Computed values

Compound  Space group  Case  experiment  Functional  Remark  Result
Ca2RuSi2  Immm  -  -  r²SCAN  -  calculated band gap 0.00 eV
Hf3GaN  Cmcm  -  -  r²SCAN  -  magnetization M 0.00 μB per atom
GaCo4Y4(010) slab  #12  slab: large  -  r²SCAN  -  DFT-r2SCAN adsorption energy of atomic oxygen -3.418 eV
MgBe7Sn8As16  I-4  -  -  r2SCANh  -  heat of formation -0.27 eV atom⁻¹
ZnCaBaS3  #62  -  -  HSE06  -  heat of formation -1.85 eV atom⁻¹
Ti  P4132  (100) surface  Ti (phase not stated): mean surface energy 1.69 J/m² (solid-vapor, at the melting point)  r²SCAN  perhaps lowered by a distortion  surface energy per unit area 1.90 J/m2
In5RuY  #123  -  -  r²SCAN  -  magnetization M 0.00 μB per atom
spinel MgY2S4  -  -  -  HSE06  -  magnetization M 0.00 μB per atom
Au4CuMg3  #123  -  -  r²SCAN  -  heat of formation -0.47 eV atom⁻¹
GaNaGeS4  #14  -  -  r2SCAN+rVV10  -  bulk modulus K 15 GPa
Sn3GeO5  #4  -  -  HSE06  -  calculated band gap 2.38 eV
Cd2P2O7  C2/c  -  -  DD-r2SCANH with spin-orbit coupling  -  calculated band gap 6.81 eV
calcite-type TiBO3  -  -  -  r2SCAN+rVV10  -  magnetization M 0.20 μB per atom
AlPdEr  #62  -  -  r²SCAN  -  heat of formation -0.95 eV atom⁻¹
WSi15N32  R-3  -  -  r²SCAN  the magnetic order is undecided  magnetization M 0.04 μB per atom
TiHf3O8  #121  -  -  HSE06  -  calculated band gap 5.25 eV
Ba2SnTe3  C2/c  (110) surface  -  r2SCAN+rVV10  -  surface energy per unit area 0.35 J/m2
Ti3Ca4O10  #61  -  -  r2SCAN+rVV10  -  bulk modulus K 172 GPa
ZrHf  #187  -  -  r2SCAN+rVV10  -  crystal elongation from the Wulff construction 1.05; Wulff shape flatness 1; surface area fraction of the dominant form on the equilibrium crystal shape 38 %; area-weighted mean surface energy from the Wulff construction 2.129 J/m2; formation energy of a 5 nm nanoparticle 0.380 eV atom⁻¹; Wulff shape sphericity Ψ 0.98
Ca2Sb2O7  Imma  -  band gap 3.6 eV (powder)  HSE06  -  calculated smallest direct band-gap energy E_g,dir 4.08 eV; bandgap calculated with spin–orbit coupling (SOC) 3.79 eV
SnBeCu2Te4(001) slab  #121  -  -  r2SCAN+rVV10  -  surface energy per unit area 0.52 J/m2
Be4TeO7  F-43m  -  -  HSE06 with spin-orbit coupling where it matters, over all directions  -  effective mass of electrons 0.35 m_0
Mn2La2Si2N  #12  -  -  r²SCAN  -  heat of formation -0.85 eV atom⁻¹
BiSc11W12O48  P2/m  -  -  r2SCAN+U  -  bulk modulus K 213 GPa